DFT results

We ran PBEsol ΔSCF on r2SCAN geometries on Mg on Ga's site next to a vacancy of As in zinc-blende GaAs (F-43m) (charge -2, atom: Ga with 3 As at 2.51 to 2.63 Å and 1 Mg at 2.89 Å, 2.0 Å from the defect) (remark: such values missed their lab check, which had only other elements; one k-point can split like atoms by about 0.3 eV) and found that its ΔBE(Ga 2p) vs. defect-free bulk is -1.03 eV.
When a Ga atom (neighbours O at 1.79, 1.83, 1.86 and 1.86 Å; nearest metal Ga at 3.11 Å) in gallium zinc oxide (amorphous, 1 Ga per 1 Zn) (no defects, quench #6) is calculated with LAK ΔSCF on r2SCAN geometries (remark: not checked against measurements; a learned potential made the glass), the gallium 2p core-level binding energy minus its mean value in the film without defects is -0.22 eV.
When a Ga atom (with a share of the trapped electrons; neighbours O at 1.89, 1.91 and 1.92 Å; nearest metal Ga at 2.55 Å; 1.58 Å from the defect) at an O vacancy holding one H (charge -1; as H on metal; the missing O was bonded to 3 Ga; nearest metals Ga at 1.6 Å, Ga at 1.7 Å, Ga at 2.2 Å, Zn at 3.3 Å and Ga at 3.5 Å) in gallium zinc oxide (amorphous, 2 Ga per 1 Zn) is calculated with r2SCAN ΔSCF (remark: not checked against measurements; a learned potential made the glass; metals trap two of the electrons; without the cell's charged background, about 0.2 eV higher per unit of positive charge), the gallium 2p core-level binding energy minus its mean value in the film without defects is -0.43 eV.
When Te_P–Zn_Ga in GaP (charge 0, atom: Ga with 3 P at 2.34 Å and 1 Te at 2.61 Å, 2.6 Å from the defect) is calculated with PBEsol ΔSCF on r2SCAN geometries (remark: such values missed their lab check, which had only other elements; one k-point can split like atoms by about 0.3 eV), the ΔBE(Ga 2p) vs. defect-free bulk is 0.19 eV.
When a Ga atom (neighbours O at 1.85, 1.92, 1.94 and 2.00 Å; H at 1.70 Å; nearest metal Ga at 2.90 Å; 1.7 Å from the defect) at interstitial H (charge -1; as H on metal; nearest metals Ga at 1.7 Å, Zn at 1.8 Å, Ga at 2.7 Å, Ga at 3.1 Å and In at 3.2 Å) in amorphous In-Ga-Zn-O (In:Ga:Zn = 2:3:1) is calculated with r2SCAN ΔSCF (remark: not checked against measurements; a learned potential made the glass; usually not the lowest form at this charge; without the cell's charged background, about 0.2 eV higher per unit of positive charge), the gallium 2p core-level binding energy minus its mean value in the film without defects is -0.13 eV.
We ran HSE06 ΔSCF on a Ga atom (bonded to 4 O at 1.82 to 1.95 Å; 3.2 Å from the defect's centre; 3.3 Å into the amorphous InGaZnO4 from the interface) at an O vacancy with 2 N in place of 2 O beside it (charge +2; 1.1 Å into the amorphous InGaZnO4 from the interface) in a stack of amorphous SiO2 on amorphous InGaZnO4 (remark: atoms' shifts narrowly missed their lab check; one small model of the interface; includes a wider rearrangement of the stack; an unsure alignment) and found that its ΔEB(Ga 2p) referenced to the average line position inside the a-InGaZnO4 layer without the defect is 0.65 eV.
We ran HSE06 ΔSCF on r2SCAN geometries on a Ga atom (with a share of the trapped electrons; neighbours O at 1.84, 1.90 and 1.93 Å; nearest metal Ga at 2.62 Å; 1.62 Å from the defect) at an O vacancy with one H 2.3 Å away (charge -1; as H on metal; the missing O was bonded to 1 In and 3 Ga; the metals nearest to the vacant site are Ga at 1.6 Å, Ga at 1.7 Å, Ga at 2.3 Å, In at 2.7 Å and Ga at 3.3 Å) in indium gallium oxide (amorphous, 1 In per 2 Ga) (remark: not checked against measurements; a learned potential made the glass; metals trap two of the electrons, and in HSE06 such forms are almost never as stable as charge +1; without the cell's charged background, about 0.2 eV higher per unit of positive charge) and found that its gallium 2p core-level binding energy minus its mean value in the film without defects is -0.62 eV.
When a Ga atom (with a share of the trapped electrons; neighbours O at 1.86, 1.90 and 1.98 Å; nearest metal Ga at 2.48 Å; 3.52 Å from the defect) at interstitial H (charge -1; as a hydroxyl; nearest metals Ga at 2.4 Å, Ga at 2.5 Å, In at 2.6 Å, Ga at 3.0 Å and Ga at 3.1 Å) in indium gallium oxide (amorphous, 1 In per 5 Ga) is calculated with HSE06 ΔSCF on r2SCAN geometries (remark: not checked against measurements; a learned potential made the glass; metals trap two of the electrons, and in HSE06 such forms are almost never as stable as charge +1; without the cell's charged background, about 0.2 eV higher per unit of positive charge), the gallium 2p core-level binding energy minus its mean value in the film without defects is -0.48 eV.
When a Ga atom (neighbours O at 1.81, 1.85 and 1.95 Å; H at 1.55 Å; nearest metal Ga at 2.73 Å; 1.55 Å from the defect) at an O vacancy holding one H (charge +1; as H on metal; the missing O was bonded to 3 Ga; nearest metals Ga at 1.6 Å, Ga at 2.0 Å, Ga at 3.0 Å, Ga at 3.1 Å and Zn at 3.3 Å) in gallium zinc oxide (amorphous, 5 Ga per 1 Zn) is calculated with LAK ΔSCF on r2SCAN geometries (remark: not checked against measurements; a learned potential made the glass; includes a lasting rearrangement of the glass; without the cell's charged background, about 0.2 eV higher per unit of positive charge), the gallium 2p core-level binding energy minus its mean value in the film without defects is -0.09 eV.
We ran r2SCAN ΔSCF on a Ga atom (with a share of the trapped electrons; neighbours O at 1.88, 1.89 and 1.97 Å; nearest metal Zn at 2.33 Å; 3.94 Å from the defect) at interstitial H (charge -1; as a hydroxyl; nearest metals Zn at 2.4 Å, Ga at 2.5 Å, Zn at 2.6 Å, Ga at 2.6 Å and In at 3.1 Å) in amorphous In-Ga-Zn-O (In:Ga:Zn = 1:4:1) (remark: not checked against measurements; a learned potential made the glass; metals trap two of the electrons, and in HSE06 such forms are almost never as stable as charge +1; includes a lasting rearrangement of the glass; without the cell's charged background, about 0.2 eV higher per unit of positive charge) and found that its gallium 2p core-level binding energy minus its mean value in the film without defects is -0.75 eV.
We ran r2SCAN ΔSCF on HSE06 geometries on a Ga atom (bonded to 4 N at 1.89 to 1.92 Å; 1.9 Å from the defect's centre; 1.5 Å into the GaN from the interface at the N face (000-1) of GaN) at an N dangling bond (backed by three Ga) (charge 0; spin moment 1 μB; 1.1 Å into the GaN from the interface at the N face (000-1) of GaN) in a stack of SiO2/GaN system (polar GaN orientations) (remark: atoms' shifts narrowly missed their lab check; one small model of the interface; the mean of any spin-split line) and found that its EB(Ga 2p) − ⟨EB⟩(Ga 2p inside defect-free GaN) is -0.17 eV.
When a Ga atom (neighbours O at 1.82, 1.87, 1.99, 2.01 and 2.03 Å; nearest metal In at 3.12 Å; 2.8 Å from the defect) at interstitial H (charge +1; as a hydroxyl; nearest metals Zn at 2.3 Å, In at 2.4 Å, Ga at 2.6 Å, In at 2.6 Å and Ga at 2.8 Å) in amorphous In-Ga-Zn-O (In:Ga:Zn = 1:2:1) is calculated with LAK ΔSCF on r2SCAN geometries (remark: not checked against measurements; a learned potential made the glass; without the cell's charged background, about 0.2 eV higher per unit of positive charge), the gallium 2p core-level binding energy minus its mean value in the film without defects is 0.10 eV.
We ran HSE06 ΔSCF on a Ga atom (bonded to 4 N at 1.84 to 1.98 Å; 3.1 Å from the defect's centre; 4.2 Å into the GaN from the interface at the N face (000-1) of GaN) at a Ga vacancy (charge -3; 4.2 Å into the GaN from the interface at the N face (000-1) of GaN) in a stack of GaN(0001)–Al2O3 interface structure (remark: atoms' shifts narrowly missed their lab check; one small model of the interface; the glass has partly ordered) and found that its XPS binding-energy shift of Ga 2p from the same atom's defect-free value is -1.46 eV.
When a Ga atom (with a share of the trapped electrons; neighbours O at 1.84, 1.90 and 1.99 Å; nearest metal In at 2.82 Å; 1.6 Å from the defect) at an O vacancy with one H 2.3 Å away (charge -1; as H on metal; the missing O was bonded to 4 In; the metals nearest to the vacant site are Ga at 1.6 Å, In at 2.2 Å, In at 2.3 Å, In at 2.6 Å and In at 3.7 Å) in indium gallium oxide (amorphous, 3 In per 1 Ga) is calculated with LAK ΔSCF on r2SCAN geometries (remark: not checked against measurements; a learned potential made the glass; it may ionize in a larger cell; metals trap two of the electrons, and in HSE06 such forms are almost never as stable as charge +1; without the cell's charged background, about 0.2 eV higher per unit of positive charge), the gallium 2p core-level binding energy minus its mean value in the film without defects is -0.55 eV.